Crystal, Symmetry, Case, Functional, Remark, Result
cubic GaAs, "F-43m, no. 216", "O_i at the Ga core of the vacancy-type Frank partial, 1/3⟨111⟩ partial dislocation, line along ⟨110⟩, fault in the (111) plane, core configuration of lowest energy found, periodic images of the defect 16.0 Å apart along the line", r²SCAN, this method missed its lab check in Si, "segregation energy to the dislocation with E_F at VBM + 0.09 eV, sign chosen so that positive means attraction 1.44 eV; segregation energy to the dislocation with E_F at VBM + 0.85 eV, sign chosen so that positive means attraction 1.80 eV"
cubic SiC, "F-43m, no. 216", "Na_i at the 30° C-core Shockley partial, Burgers vector 1/6⟨112⟩, line along ⟨110⟩, glide plane (111), core structure: glide set, with its core atoms paired along the line, one defect per 12.3 Å of line", r²SCAN, this method missed its lab check in Si, "dislocation binding energy of the defect with charge +1, positive if attractive 4.49 eV"
cubic InP, "F-43m, no. 216", "magnesium on the indium sublattice at the In-core 30° Shockley partial dislocation, Burgers vector 1/6⟨112⟩, line along ⟨110⟩, glide plane (111), core structure: glide set, with its core atoms paired along the line, one defect per 16.7 Å of line", HSE06 on r²SCAN geometries, "the same calculation in r2SCAN missed its lab check in Si; includes the potential of a charged line, which depends on the cell", "segregation energy to the dislocation with E_F at VBM + 0.83 eV, sign chosen so that positive means attraction 0.68 eV; segregation energy to the dislocation with E_F at VBM + 1.33 eV, sign chosen so that positive means attraction 0.04 eV"
cubic Si, "Fd-3m, no. 227", "Hf_i at the core of the undissociated 60° dislocation, Burgers vector 1/2⟨110⟩, line along ⟨110⟩, glide plane (111), core structure: glide set, with a 5/7 ring and its core atoms paired along the line, one defect per 15.4 Å of line", HSE06 on r²SCAN geometries, the same calculation in r2SCAN missed its lab check, "segregation energy to the dislocation with E_F at VBM + 0.23 eV, sign chosen so that positive means attraction 1.36 eV; segregation energy to the dislocation with E_F at VBM + 0.73 eV, sign chosen so that positive means attraction 1.50 eV"
cubic Ge, "Fd-3m, no. 227", "Ni interstitial at the 30° Shockley partial dislocation, Burgers vector 1/6⟨112⟩, line along ⟨110⟩, glide plane (111), core structure: glide set, with its core atoms paired along the line, one defect per 16.1 Å of line", r²SCAN, this method missed its lab check in Si, "dislocation binding energy of the defect with charge 0, positive if attractive 0.57 eV"